[a learned potential, which relaxed it where DFT didn't] SrSc2Rh3 (space group Cmcm): volume V from ML-potential-only geometry optimization = 18.76 Å^3/atom, ML-potential formation energy at its own relaxed geometry = -0.673 eV atom⁻¹, distance to the convex hull for the structure optimised solely with a machine-learnt potential = 105 meV atom⁻¹
[a learned potential, which relaxed it where DFT didn't] trigonal TaCa9NaO12 (space group #156): volume V from ML-potential-only geometry optimization = 13.93 Å^3/atom, ML-potential formation energy at its own relaxed geometry = -3.176 eV atom⁻¹, distance to the convex hull for the structure optimised solely with a machine-learnt potential = 57 meV atom⁻¹
[a learned potential, which relaxed it where DFT didn't] tetragonal Bi4Cu3Mg4 (space group #115): volume V from ML-potential-only geometry optimization = 22.32 Å^3/atom, ML-potential formation energy at its own relaxed geometry = -0.177 eV atom⁻¹, distance to the convex hull for the structure optimised solely with a machine-learnt potential = 17 meV atom⁻¹
[the learned potential PET-MAD, at its own relaxed structure and not DFT's] trigonal Ba2Na6K4O7 (space group #164): volume V from ML-potential-only geometry optimization = 17.95 Å^3/atom, ML-potential formation energy at its own relaxed geometry = -1.583 eV atom⁻¹, distance to the convex hull for the structure optimised solely with a machine-learnt potential = 24 meV atom⁻¹
[the learned potential PET-MAD, at its own relaxed structure and not DFT's] orthorhombic Li2TeO4 (space group #74): volume V from ML-potential-only geometry optimization = 10.86 Å^3/atom, ML-potential formation energy at its own relaxed geometry = -1.612 eV atom⁻¹, distance to the convex hull for the structure optimised solely with a machine-learnt potential = 48 meV atom⁻¹
[a learned potential, which relaxed it where DFT didn't] monoclinic Ni3Nb4Si4 (space group #6): volume V from ML-potential-only geometry optimization = 14.16 Å^3/atom, ML-potential formation energy at its own relaxed geometry = -0.613 eV atom⁻¹, distance to the convex hull for the structure optimised solely with a machine-learnt potential = 112 meV atom⁻¹
[the learned potential PET-MAD, at its own relaxed structure and not DFT's] cubic Pt2PaBa (space group #225): volume V from ML-potential-only geometry optimization = 23.69 Å^3/atom, ML-potential formation energy at its own relaxed geometry = -0.651 eV atom⁻¹, distance to the convex hull for the structure optimised solely with a machine-learnt potential = 497 meV atom⁻¹